First-principles data

Crystal; Space group; System; Theory; Remark; Result
W; Im-3m; jump of one solute Rh atom into a neighboring W vacancy, 2.74 Å jump with fractional vector 0.5, 0.5, 0.5; PBEsol + a wind-force scattering model; "the same calculation in r2SCAN missed its lab check; its sign is often wrong in transition metals"; electron-wind coefficient K, the wind's effective charge times the resistivity (negative if pushed along the electron flow) (current along the jump) -333 μΩ cm
cubic Rh1 Si1; P2₁3; vacancy-mediated Rh self-diffusion jump, jump distance 2.89 Å, fractional displacement (-0.19, -0.31, 0.5); PBEsol + a wind-force scattering model; "the same calculation in r2SCAN missed its lab check; may be far off, as the crystal has few carriers; its sign is often wrong in transition metals"; electron-wind coefficient K, the wind's effective charge times the resistivity (negative if pushed along the electron flow) (current along the jump) -178 μΩ cm
Al; Fm-3m; jump of one host Al atom into a neighboring Al vacancy, 2.83 Å jump with fractional vector 0, 0.5, 0.5; LAK + a wind-force scattering model; the same calculation in r2SCAN missed its lab check; electron-wind coefficient K, the wind's effective charge times the resistivity (negative if pushed along the electron flow) (current along the jump) -80 μΩ cm
cubic Ag; Fm-3m; vacancy-mediated jump of one Nb solute atom into an adjacent vacant Ag site, jump distance 2.9 Å, fractional displacement (0, 0.5, 0.5); RPBE + a wind-force scattering model; "the same calculation in r2SCAN missed its lab check; not relaxed in its magnetic state"; electron-wind coefficient K, the wind's effective charge times the resistivity (negative if pushed along the electron flow) (current along the jump) -805 μΩ cm
orthorhombic Al3 Ni5; Cmmm; vacancy-mediated Ni self-diffusion jump, 2.47 Å hop from Ni 2a to Ni 4e, jump vector (0.25, 0.25, 0) in fractional coordinates, a < b; PBEsol + a wind-force scattering model; "the same calculation in r2SCAN missed its lab check; its sign is often wrong in transition metals"; electron-wind coefficient K, the wind's effective charge times the resistivity (negative if pushed along the electron flow) (current along the jump) -209 μΩ cm
cubic Al2 Pt1; Fm-3m; vacancy-mediated Pt self-diffusion jump, jump distance 4.18 Å, fractional displacement (0, 0.5, 0.5); LAK + a wind-force scattering model; "the same calculation in r2SCAN missed its lab check; its sign is often wrong in transition metals; the jump passes through an intermediate minimum"; electron-wind coefficient K, the wind's effective charge times the resistivity (negative if pushed along the electron flow) (current along the jump) -338 μΩ cm
Rh; Fm-3m; jump of one solute Ir atom into a neighboring Rh vacancy, 2.69 Å jump with fractional vector 0, 0.5, 0.5; RPBE + a wind-force scattering model; "the same calculation in r2SCAN missed its lab check; the calculated sign isn't robust; its sign is often wrong in transition metals"; electron-wind coefficient K, the wind's effective charge times the resistivity (negative if pushed along the electron flow) (current along the jump) 7 μΩ cm
cubic Nb; Im-3m; vacancy-mediated jump of one Pd solute atom into an adjacent vacant Nb site, jump distance 2.86 Å, fractional displacement (0.5, 0.5, 0.5); r²SCAN + a wind-force scattering model; "this method missed its lab check; its sign is often wrong in transition metals"; electron-wind coefficient K, the wind's effective charge times the resistivity (negative if pushed along the electron flow) (current along the jump) 47 μΩ cm
cubic Al3 Zr1; Pm-3m; vacancy-mediated Zr self-diffusion jump, jump distance 4.09 Å, fractional displacement (1, 0, 0); RPBE + a wind-force scattering model; "the same calculation in r2SCAN missed its lab check; may depend on the cell's size; another atom leaves its site on the way; its sign is often wrong in transition metals"; electron-wind coefficient K, the wind's effective charge times the resistivity (negative if pushed along the electron flow) (current along the jump) -461 μΩ cm
cubic Al3 Li1; Pm-3m; vacancy-mediated Al self-diffusion jump, jump distance 2.83 Å, fractional displacement (0, 0.5, 0.5); r²SCAN + a wind-force scattering model; this method missed its lab check; electron-wind coefficient K, the wind's effective charge times the resistivity (negative if pushed along the electron flow) (current along the jump) -136 μΩ cm
hexagonal Si3 Ti5; P6₃/mcm; vacancy-mediated Ti self-diffusion jump, initial site 4d (Ti), final site 6g (Ti), separation 3.12 Å, jump vector (-0.08, 0.33, 0.25) in units of the lattice vectors; RPBE + a wind-force scattering model; "the same calculation in r2SCAN missed its lab check; may be far off, as the crystal has few carriers; its sign is often wrong in transition metals"; electron-wind coefficient K, the wind's effective charge times the resistivity (negative if pushed along the electron flow) (current along the jump) 102 μΩ cm
cubic Ta; Im-3m; vacancy-mediated jump of one In solute atom into an adjacent vacant Ta site, jump distance 2.86 Å, fractional displacement (0.5, 0.5, 0.5); PBEsol + a wind-force scattering model; "the same calculation in r2SCAN missed its lab check; its sign is often wrong in transition metals"; electron-wind coefficient K, the wind's effective charge times the resistivity (negative if pushed along the electron flow) (current along the jump) 87 μΩ cm
hexagonal Ru; P6₃/mmc; vacancy-mediated jump of one Ir solute atom into an adjacent vacant Ru site, jump distance 2.64 Å, fractional displacement (0.33, 0.67, 0.5); PBEsol + a wind-force scattering model; "the same calculation in r2SCAN missed its lab check; its sign is often wrong in transition metals"; electron-wind coefficient K, the wind's effective charge times the resistivity (negative if pushed along the electron flow) (current along the jump) 93 μΩ cm
Cu3Al; Pmmn; jump of one host Cu atom into a neighboring Cu vacancy, 2.56 Å jump with fractional vector -0.5, 0, -0.33, from the 4e Cu site to an equivalent one, with the a axis shorter than b; r²SCAN + a wind-force scattering model; this method missed its lab check; "electron-wind coefficient K, the wind's effective charge times the resistivity (negative if pushed along the electron flow) (current along the jump) -70 μΩ cm; electron-wind coefficient K, the wind's effective charge times the resistivity (negative if pushed along the electron flow) (current along a) -96 μΩ cm; electron-wind coefficient K, the wind's effective charge times the resistivity (negative if pushed along the electron flow) (current along c) -18 μΩ cm"
Al3Ti; I4/mmm; jump of one host Ti atom into a neighboring Ti vacancy, 3.83 Å jump with fractional vector 0, -1, 0, D022 structure; r²SCAN + a wind-force scattering model; "this method missed its lab check; another atom leaves its site on the way; its sign is often wrong in transition metals"; electron-wind coefficient K, the wind's effective charge times the resistivity (negative if pushed along the electron flow) (current along the jump) -666 μΩ cm
orthorhombic Ca1 Si1; Cmcm; vacancy-mediated Ca self-diffusion jump, jump distance 3.55 Å, fractional displacement (0, 0.28, -0.5); RPBE + a wind-force scattering model; "the same calculation in r2SCAN missed its lab check; the calculated sign isn't robust"; electron-wind coefficient K, the wind's effective charge times the resistivity (negative if pushed along the electron flow) (current along the jump) 46 μΩ cm
IrSi; Pnma; jump of one host Ir atom into a neighboring Ir vacancy, 2.83 Å jump with fractional vector -0.5, 0, 0.09; PBEsol + a wind-force scattering model; "the same calculation in r2SCAN missed its lab check; the crystal distorts easily, so it may depend on the cell; may depend on the cell's size; another atom leaves its site on the way; its sign is often wrong in transition metals"; electron-wind coefficient K, the wind's effective charge times the resistivity (negative if pushed along the electron flow) (current along the jump) -321 μΩ cm
Re2Al; I4/mmm; jump of one host Re atom into a neighboring Re vacancy, 2.62 Å jump with fractional vector -0.5, 0.5, -0.16; PBEsol + a wind-force scattering model; "the same calculation in r2SCAN missed its lab check; not relaxed in its magnetic state; its sign is often wrong in transition metals"; electron-wind coefficient K, the wind's effective charge times the resistivity (negative if pushed along the electron flow) (current along the jump) -279 μΩ cm
cubic Ir; Fm-3m; vacancy-mediated jump of one Ti solute atom into an adjacent vacant Ir site, jump distance 2.72 Å, fractional displacement (0, 0.5, 0.5); r²SCAN + a wind-force scattering model; "this method missed its lab check; its sign is often wrong in transition metals"; electron-wind coefficient K, the wind's effective charge times the resistivity (negative if pushed along the electron flow) (current along the jump) 92 μΩ cm
tetragonal Mo1 Si2; I4/mmm; vacancy-mediated Mo self-diffusion jump, jump distance 3.2 Å, fractional displacement (0, -1, 0); r²SCAN + a wind-force scattering model; "this method missed its lab check; the scattering model may not suit this case; may be far off, as the crystal has few carriers; its sign is often wrong in transition metals"; electron-wind coefficient K, the wind's effective charge times the resistivity (negative if pushed along the electron flow) (current along the jump) -2575 μΩ cm
orthorhombic Al1 Zr1; Cmcm; vacancy-mediated Zr self-diffusion jump, jump distance 4.27 Å, fractional displacement (0, 0, 1); LAK + a wind-force scattering model; "the same calculation in r2SCAN missed its lab check; may depend on the cell's size; its sign is often wrong in transition metals"; electron-wind coefficient K, the wind's effective charge times the resistivity (negative if pushed along the electron flow) (current along the jump) -398 μΩ cm
hexagonal Al3 Ir1; P6₃/mmc; vacancy-mediated Al self-diffusion jump, 2.64 Å hop from the Al 4f site to a symmetry-equivalent site, Δr = (0, 0, 0.34) in fractional coordinates; RPBE + a wind-force scattering model; "the same calculation in r2SCAN missed its lab check; the lattice has imaginary phonons in one or more functionals; the scattering model may not suit this case; its sign is often wrong in transition metals"; electron-wind coefficient K, the wind's effective charge times the resistivity (negative if pushed along the electron flow) (current along the jump) -193 μΩ cm
TiSi; Pnma; jump of one host Si atom into a neighboring Si vacancy, 3.42 Å jump with fractional vector 0.5, 0, -0.21; RPBE + a wind-force scattering model; "the same calculation in r2SCAN missed its lab check; may be far off, as the crystal has few carriers; its sign is often wrong in transition metals"; electron-wind coefficient K, the wind's effective charge times the resistivity (negative if pushed along the electron flow) (current along the jump) 93 μΩ cm
tetragonal Al2 Cu1; I4/mcm; vacancy-mediated Al self-diffusion jump, jump distance 2.85 Å, fractional displacement (0.18, 0.18, -0.5); LAK + a wind-force scattering model; the same calculation in r2SCAN missed its lab check; electron-wind coefficient K, the wind's effective charge times the resistivity (negative if pushed along the electron flow) (current along the jump) -101 μΩ cm
Mo; Im-3m; jump of one solute In atom into a neighboring Mo vacancy, 2.73 Å jump with fractional vector 0.5, 0.5, 0.5; LAK + a wind-force scattering model; "the same calculation in r2SCAN missed its lab check; its sign is often wrong in transition metals"; electron-wind coefficient K, the wind's effective charge times the resistivity (negative if pushed along the electron flow) (current along the jump) 29 μΩ cm
Au; Fm-3m; jump of one solute Ag atom into a neighboring Au vacancy, 2.92 Å jump with fractional vector 0, 0.5, 0.5; RPBE + a wind-force scattering model; "the same calculation in r2SCAN missed its lab check; the calculated sign isn't robust"; electron-wind coefficient K, the wind's effective charge times the resistivity (negative if pushed along the electron flow) (current along the jump) -16 μΩ cm
tetragonal Al3 Ta1; I4/mmm; vacancy-mediated Al self-diffusion jump, D0_22 phase, 2.86 Å hop of Al from Wyckoff position 2b to Wyckoff position 4d, jump vector (0, -0.5, 0.25) in fractional coordinates; PBEsol + a wind-force scattering model; "the same calculation in r2SCAN missed its lab check; may be far off, as the crystal has few carriers; the calculated sign isn't robust; its sign is often wrong in transition metals"; electron-wind coefficient K, the wind's effective charge times the resistivity (negative if pushed along the electron flow) (current along the jump) -21 μΩ cm
cubic Al2 La1; Fd-3m; vacancy-mediated Al self-diffusion jump, jump distance 2.88 Å, fractional displacement (0, 0.25, 0.25); PBEsol + a wind-force scattering model; "the same calculation in r2SCAN missed its lab check; may not be converged; its sign is often wrong in transition metals"; electron-wind coefficient K, the wind's effective charge times the resistivity (negative if pushed along the electron flow) (current along the jump) -80 μΩ cm
tetragonal Mo5 Si3; I4/mcm; vacancy-mediated Mo self-diffusion jump, Mo(16k) → equivalent Mo site, jump distance 2.86 Å, fractional displacement (0, 0.15, -0.5); RPBE + a wind-force scattering model; "the same calculation in r2SCAN missed its lab check; its sign is often wrong in transition metals"; electron-wind coefficient K, the wind's effective charge times the resistivity (negative if pushed along the electron flow) (current along the jump) -240 μΩ cm
Al8Mo3; C2/m; jump of one host Al atom into a neighboring Al vacancy, 2.68 Å jump with fractional vector -0.05, -0.5, 0.18, from the 4i Al site whose nearest neighbor is Al at 2.68 Å to the 4i Al site whose nearest neighbor is Al at 2.68 Å, cell with β = 101°; RPBE + a wind-force scattering model; "the same calculation in r2SCAN missed its lab check; the scattering model may not suit this case; may be far off, as the crystal has few carriers; the calculated sign isn't robust; its sign is often wrong in transition metals"; electron-wind coefficient K, the wind's effective charge times the resistivity (negative if pushed along the electron flow) (current along the jump) -125 μΩ cm
trigonal Al3 Ni2; P-3m1; vacancy-mediated Al self-diffusion jump, 2.88 Å hop of Al from Wyckoff position 1a to Wyckoff position 2d, jump vector (0.33, 0.67, -0.35) in fractional coordinates; RPBE + a wind-force scattering model; "the same calculation in r2SCAN missed its lab check; its sign is often wrong in transition metals"; electron-wind coefficient K, the wind's effective charge times the resistivity (negative if pushed along the electron flow) (current along the jump) -86 μΩ cm
Zr2Si; I4/mcm; jump of one host Zr atom into a neighboring Zr vacancy, 3.38 Å jump with fractional vector -0.32, 0, -0.5; r²SCAN + a wind-force scattering model; "this method missed its lab check; not relaxed in its magnetic state; the calculated sign isn't robust; its sign is often wrong in transition metals"; "electron-wind coefficient K, the wind's effective charge times the resistivity (negative if pushed along the electron flow) (current along the jump) 12 μΩ cm; electron-wind coefficient K, the wind's effective charge times the resistivity (negative if pushed along the electron flow) (current along c) 171 μΩ cm; electron-wind coefficient K, the wind's effective charge times the resistivity (negative if pushed along the electron flow) (current across c) -243 μΩ cm"